First-principles data

We ran HSE06@PBE on LiAlSn2O6 (space group R3) and found that its theoretical band gap is 4.2 eV. When RbCdF3 (space group Pm-3m) (-2.25% biaxial strain in the (110) plane) is calculated with DFT (PBE), the density is 4.747 g/cm³, the mean distance to the nearest neighbour is 2.403 Å, the shortest distance from Cd to its first shell of neighbours is 2.201 Å, the longest distance from Cd to its first shell of neighbours is 2.252 Å and the strain normal to the (110) plane is 2.223 %. In experiments on unstrained RbCdF3 (perovskite (cubic), Pm-3m), the density is 4.971 g/cm³ (298 K, X-ray). We ran DFT (PBEsol) on LiZn4PBi2 (space group P4/mmm) (at 3 GPa) (remark: doubtful) and found that its density of states within about 0.2 eV of the Fermi level is 0.137 states/eV per atom. When FeCoPt (space group Imm2) is calculated with EAM (force field), the volume is 12 Å³/atom. We ran SevenNet-0 (machine-learned potential) on NaAlTe2 (space group P3m1) (remark: without LO-TO splitting) and found that its top optical phonon is 334 cm-1. We ran DFT (PBE) on NaZnP (space group P4/nmm) (under uniaxial strain of -1.5% in the [001] direction) and found that its volume is 19 Å³/atom. When MoZrSe4 (space group P-6m2) (+2% biaxial strain in the (0001) plane) is calculated with rev-vdW-DF2, the strain normal to the (0001) plane is -1.141 %. When Au2In3Sn (space group R3m) (under uniaxial strain of +1% in the [1-100] direction) is calculated with DFT (PBEsol), the mean transverse strain is -0.370 %. We ran WC on Ta4B3 (space group R3m) and found that its density of states within about 0.2 eV of the Fermi level is 0.498 states/eV per atom. We ran Stillinger-Weber (force field) on Zn3SSe2 (space group I-4m2) (under uniaxial strain of -3% in the [001] direction) and found that its energy relative to the unstrained cell is 4.223 meV/atom and its uniaxial stress, positive in tension is -2.028 GPa. When Li2TaNbO6 (space group R-3) (under uniaxial strain of +3% in the [11-20] direction) is calculated with PET-MAD-S 1.6 (machine-learned potential), the volume is 11 Å³/atom. When tetragonal lead titanate is calculated with DFT (PBEsol), the hole mass (harmonic mean over directions) is 0.582 m_e.